First-principles data

formula	symmetry	functional	result
Ti6Pt5Cu	C2/m	DFT (r2SCAN)	electrons per atom (filled shells, Ti 3d) 2.9; band centre from the Fermi level (filled shells, Ti 3d) -2.07 eV; electrons per atom (filled shells, Pt 5d) 8.9; band centre from the Fermi level (filled shells, Pt 5d) -4.22 eV; electrons per atom (filled shells, Cu 3d) 9.7; band centre from the Fermi level (filled shells, Cu 3d) -3.30 eV
MnFe₃Sn₂P₆O₂₄	R3, #146	r²SCAN+U	electrons per atom (filled shells, Sn 5p) 0.9; band centre from the valence band top (filled shells, Sn 5p) -7.90 eV; electrons per atom (filled shells, P 3p) 1.0; band centre from the valence band top (filled shells, P 3p) -7.16 eV; electrons per atom (filled shells, O 2p) 5.0; band centre from the valence band top (filled shells, O 2p) -5.00 eV
SnZn₄Ba₂Ge₃	P-4m2, #115	DFT (r2SCAN)	electrons per atom (filled shells, Sn 5p) 3.4; band centre from the Fermi level (filled shells, Sn 5p) -2.90 eV; electrons per atom (filled shells, Ge 4s) 1.7; band centre from the Fermi level (filled shells, Ge 4s) -8.38 eV; electrons per atom (filled shells, Ge 4p) 3.9; band centre from the Fermi level (filled shells, Ge 4p) -2.54 eV
Ga₂NiNd	Cmmm, #65	DFT (r2SCAN)	electrons per atom (filled shells, Nd 5d) 2.1; band centre from the Fermi level (filled shells, Nd 5d) -2.16 eV; electrons per atom (filled shells, Ni 3d) 8.8; band centre from the Fermi level (filled shells, Ni 3d) -1.94 eV; electrons per atom (filled shells, Ga 4s) 1.1; band centre from the Fermi level (filled shells, Ga 4s) -6.54 eV
La2ScPt3Ge4	P-4m2	DFT (r2SCAN)	electrons per atom (filled shells, La 5d) 2.1; band centre from the Fermi level (filled shells, La 5d) -2.66 eV; electrons per atom (filled shells, La 4f) 0.2; band centre from the Fermi level (filled shells, La 4f) -1.73 eV; electrons per atom (filled shells, Sc 3d) 1.8; band centre from the Fermi level (filled shells, Sc 3d) -1.92 eV
Al₃RhSc₃Si₂	P-62m, #189	DFT (r2SCAN)	electrons per atom (filled shells, Sc 3d) 1.9; band centre from the Fermi level (filled shells, Sc 3d) -2.35 eV; electrons per atom (filled shells, Rh 4d) 8.5; band centre from the Fermi level (filled shells, Rh 4d) -3.22 eV; electrons per atom (filled shells, Al 3p) 2.3; band centre from the Fermi level (filled shells, Al 3p) -3.89 eV
Ga₂Au₂YLa	P-3m1, #164	DFT (r2SCAN)	electrons per atom (filled shells, La 5d) 2.0; band centre from the Fermi level (filled shells, La 5d) -2.32 eV; electrons per atom (filled shells, La 4f) 0.2; band centre from the Fermi level (filled shells, La 4f) -1.61 eV; electrons per atom (filled shells, Y 4d) 2.1; band centre from the Fermi level (filled shells, Y 4d) -2.80 eV
Al₂La₃Ge₄	C2/m, #12	DFT (r2SCAN)	electrons per atom (filled shells, Ge 4s) 1.3; band centre from the Fermi level (filled shells, Ge 4s) -9.22 eV; electrons per atom (filled shells, Ge 4p) 2.8; band centre from the Fermi level (filled shells, Ge 4p) -3.34 eV